First-principles data

When the W_In-H complex near the amorphous Al2O3/bixbyite In2O3(001) interface (located in bixbyite-type In2O3 at a distance of 6.6 Å from interface 1) is calculated with HSE06 (remark: one site in one model; the passivant doesn't stay bonded at the defect; an unsure charge correction; not checked against measurements), the binding energy (positive if bound) relative to interstitial H 7.3 Å into the bixbyite In2O3 (Fermi level at the VBM of bixbyite In2O3) is -0.28 eV and the binding energy (positive if bound) relative to interstitial H 7.3 Å into the bixbyite In2O3 (Fermi level at mid-gap of bixbyite In2O3) is -0.28 eV.